According to transition-state theory on optB88-vdW//r2SCAN+rVV10, H2O adsorbed on a full inhibitor layer of pivalic acid (bound by tBuCOOH + OH* → C5H9O2* + H2O; 2.8 per nm²) on amorphous SiO2 with 4.1 OH/nm² (1.45 nm² supercell, gas pressure 10 Pa) (remark: r2SCAN+rVV10 missed its lab check on layers' densities and losses; one patch of a glass that a learned potential made; the slab has a lower form) has a log10 of the equilibrium site occupancy (fraction of sites) by the intact molecule at 250 °C, neglecting reactions of -5.6.
According to transition-state theory on optB88-vdW//r2SCAN+rVV10, MoO2Cl2 adsorbed on a full inhibitor layer of butanethiol (bound by BuSH → C4H9* + S* + ½ H2; 2.7 per nm²), less one molecule per cell, on clean tungsten (110) surface (1.48 nm² supercell, gas pressure 10 Pa) (remark: not checked against measurements; with estimated vibrations) has a log10 of the equilibrium site occupancy (fraction of sites) by the intact molecule at 400 °C, neglecting reactions of 0.0.
According to transition-state theory on optB88-vdW//r2SCAN+rVV10, bis(2,4-dimethylpentadienyl)ruthenium adsorbed on a full inhibitor layer of bis(dimethylamino)dimethylsilane (bound by SiMe2(NMe2)2 → SiC6H17N2* + ½ H2; 1.9 per nm²) on clean ruthenium (0001) surface (1.57 nm² supercell, gas pressure 10 Pa) (remark: not checked against measurements; with estimated vibrations) has a log10 of the equilibrium site occupancy (fraction of sites) by the intact molecule at 250 °C, neglecting reactions of -6.9.
According to transition-state theory on HSE06-D3(BJ)//r2SCAN+rVV10, aniline adsorbed on Si3N4 (amorphous, 4.3 F and 4.3 NH per nm² of surface) (1.16 nm² supercell, gas pressure 10 Pa) (remark: not checked against measurements; one patch of a glass that a learned potential made; the slab has a lower form) has a log10 of the equilibrium site occupancy (fraction of sites) by the intact molecule at 250 °C, neglecting reactions of -5.5.